Computed values

At the HLE16 level, Cd₂Mg₂SSe₃ (Cm, monoclinic) shows a hole mass (harmonic mean over directions) of 0.648 m_e.